Calculated properties

crystal & space group & functional & net spin moment [μ_B/atom] \\
\hline
Rb$_{2}$Sb$_{4}$O$_{7}$ & P$\bar{1}$, #2 & r²SCAN & 0.00 \\
GeTe & Pnma, #62 & r2SCAN+D4 & 0.00 \\
Pd$_{3}$P & Pnma, #62 & r²SCAN & 0.00 \\
KCu6Se5 & P-4m2 & r²SCAN & 0.00 \\